DFT results

At the r²SCAN+rVV10//rev-vdW-DF2 level, Rh(cyclo[C(CH2)CHCHCHCH]) on Rh(211) with an O areal density of 5.6 nm⁻² (periodic surface cell of 1.07 square nanometres) (remark: the same calculation in rev-vdW-DF2 missed its lab check on clean surfaces; the search may have missed a lower arrangement of the layer; the slab's lower magnetic state isn't used) shows a formation energy (against Rh(s), CH4(g) and H2(g)) of 5.58 eV.
At the DFT (r2SCAN) level, F at the C position in zinc-blende carborundum (total magnetization (μB): 0 for q = +3, 1 for q = +2) (remark: such barriers missed their lab check, and real ones can be far lower) shows a classical capture barrier from the configuration-coordinate curves (electron capture at charge +3) of 1.65 eV, a Marcus capture barrier (electron capture at charge +3) of 1.16 eV, a classical capture barrier from the configuration-coordinate curves (hole capture at charge +2) of 0.29 eV and a Marcus capture barrier (hole capture at charge +2) of 0.37 eV.
According to DFT (r2SCAN), an O atom (neighbours Zn at 1.99 Å (which has 4 O), Zn at 2.01 Å (4 O), Zn at 2.01 Å (4 O), In at 2.08 Å (4 O); 2.63 Å from the defect) at an O vacancy (charge 0; the missing O was bonded to 2 In and 1 Zn; nearest metals In at 1.6 Å, Zn at 1.6 Å, In at 2.1 Å, Zn at 2.9 Å and Zn at 3.2 Å) in amorphous ternary oxide containing indium and zinc in a mole ratio of 1 to 2 (remark: not checked against measurements; a learned potential made the glass; with the core hole its sign may differ) has an initial-state O 1s binding-energy shift (relative to its element's mean in the defect-free film) of -0.08 eV and an initial-state O 1s binding-energy shift (relative to the same atom without the defect) of 0.36 eV.
According to RPBE-D3//r²SCAN+rVV10, GaMe3 adsorbed on fluorinated MgO(111), with 13.1 bridging F per nm² (coverage 1.09 per nm², intact) (remark: not checked against measurements) has an adsorption energy (negative if bound) of -0.50 eV.
According to HSE06-D3(BJ)//r²SCAN+rVV10, the ligand transfer F* + AlCl3 → Cl* + AlFCl2, which hands Cl to the added Zr atom (originally bonded to 6 F) on β-ZrF4(100) bearing one additional ZrF4 unit (in-plane supercell area: 1.54 nm2) (remark: not checked against measurements) has an adsorption energy before reaction (negative if bound) of -1.85 eV, a reaction energy (from the separated reactants to the separated products) of 0.02 eV, a reaction energy (from the separated reactants to the adsorbed products, before desorption) of -1.18 eV and a desorption energy of the gaseous product of 1.19 eV.
At the rev-vdW-DF2//r²SCAN+rVV10 level, the reaction O-H* + AlH3(NMe3) → O-AlH2(NMe3)* + H2 (first ligand exchange) on (101) surface of α-cristobalite SiO2 with 4.9 Q³ silanols per nm² (computational cell spanning 1.63 nm^2) (remark: r2SCAN+rVV10 missed its lab check on barriers) shows an activation barrier (from the adsorbed state) of 0.41 eV, a transition-state energy (relative to the separated reactants) of -0.33 eV and a reverse barrier (from the adsorbed products) of 1.67 eV.
At the hybrid DFT (HSE06) level, Y on Al's site in wurtzite AlN (P63mc) (charge +1, spin 1/2, about Cs symmetry, nucleus: N with 3 Al at 1.91 to 1.96 Å and 1 Y at 2.21 Å, with the most spin) shows an isotropic ¹⁴N hyperfine coupling a of 25.0 MHz, an axial ¹⁴N hyperfine coupling b (A∥ = a + 2b) of 32.5 MHz, a quadrupole coupling eQVzz/h of ¹⁴N of 4.66 MHz, a field-gradient asymmetry η of 0.03, a net spin on the atom (in its Voronoi cell) of 0.679 electrons and a net s spin on the atom (in its PAW sphere) of 0.018 electrons.
According to DD-PBE0 on HSE06 geometries, Mn on Ga's site next to Si on Ga's site in wurtzite GaN (P63mc) (charge +1, spin 2, about Cs symmetry, nucleus: Mn with 4 N at 1.94 to 2.09 Å, part of the defect and with the most spin) has a net spin on the atom (in its Voronoi cell) of 3.782 electrons.
At the DFT (r2SCAN) level, the 36 Zn atoms in amorphous Ga-Zn oxide (Ga:Zn = 1:1) (defect-free, quenched sample 7) (remark: not checked against measurements; a learned potential made the glass) shows a standard deviation over atoms of the initial-state Zn 1s shift of 0.28 eV, a lowest initial-state Zn 1s binding-energy shift (relative to their mean) of -0.86 eV and a highest initial-state Zn 1s binding-energy shift (relative to their mean) of 0.49 eV.
According to LAK on r²SCAN geometries, an O atom (bonded to 2 In and 1 Ga; 3.51 Å from the defect) at interstitial H (charge +1; as a hydroxyl; nearest metals Zn at 2.4 Å, Ga at 2.5 Å, In at 2.6 Å, In at 2.8 Å and In at 2.9 Å) in a-In–Ga–Zn–O with cation ratio In:Ga:Zn = 4:1:1 (remark: such values missed their lab check; a learned potential made the glass) has a quadrupole coupling C_Q of ¹⁷O of 4.14 MHz.
At the ωB97X-D3(BJ) level, gaseous SbH2(NiPr2)⁺ (doublet, cation of: (diisopropylamido)dihydridoantimony) (remark: the ion is at best metastable) shows a Sb-H distance (center to ligand) of 1.695 Å, a Sb-N distance of 2.118 Å, a H-Sb-H angle of 93 degrees and a H-Sb-N angle of 92 degrees.
At the LC-ωPBE-D3(BJ)/SMD//B3LYP-D4 level, Al–N bond cleavage in Al(OH)2(H2O)-NHAl(OH)2(H2O) (AlN cluster model) by HF2⁻ and NH4⁺ in aqueous solution (pathway with the new ligand coordinating to the metal first, 3 additional explicit waters, preformed etchant complex at 1 mol/L) (remark: this method missed its lab check; includes the metal's uptake of water; the metal may hold too few waters; forms with a further bridge, which can be much lower, were left out) shows a Gibbs energy of the product complex relative to the separated reactants (25 °C) of -110.1 kJ/mol.
According to DFT (r2SCAN), Fe on Al's site in AlSb (F-43m) (charge -1, 4 unpaired electrons) has a displacement of Fe from the lattice site of 0.01 Å.
According to DFT (r2SCAN), Ni-site Cu at the (111) twin boundary in NiSi (MnP structure type) (Ni substitutional site, 1.3 Å off the boundary plane, 1 solute/1.14 nm²) (remark: not checked against measurements) has a segregation energy from a substitutional site in bulk NiSi (negative if bound) of -0.29 eV.
At the r²SCAN ΔSCF on r²SCAN+rVV10 geometries level, a C atom (in C6H17N2OZr; bonded to 3 H and C; one of 2 alike) of the adsorbed product of the step O-Zr(NEtMe)3* + H2O → O-Zr(NEtMe)2(OH)* + HNEtMe (earlier: Zr(NEtMe)4 binds at O-H and loses NEtMe as HNEtMe) on hydroxylated hexagonal La2O3(0001) with a surface OH concentration of 10.0 × 10¹⁴ cm⁻² (adsorption density 0.83 nm⁻²) (remark: not checked against measurements; one of several forms of this termination; the surface is metastable, as it has a lower form; the product may have lower forms; a little less sure, as it converged slowly) shows a core-level C 1s binding-energy shift (relative to C bonded to 3 H and C in gaseous Zr(NEtMe)4) of -1.16 eV and a final-state (screening) part of the C 1s shift (relative to C bonded to 3 H and C in gaseous Zr(NEtMe)4) of -0.75 eV.
According to B3LYP-D4/C-PCM with 12 explicit outer waters, the [MoO(C3H2O4)(OH)(H2O)2] species in an aqueous medium (octahedral, doublet, ligand bound by 2 carboxyl O; ligand, in any protonation state: malonate) has a mean bond length from Mo to the ligand's carboxyl O of 2.045 Å, a mean bond length from Mo to oxo of 1.675 Å, a mean bond length from Mo to hydroxide of 1.946 Å, a mean bond length from Mo to water of 2.217 Å, a number of hydrogen bonds donated to the outer waters of 5 and a number of hydrogen bonds accepted from the outer waters of 5.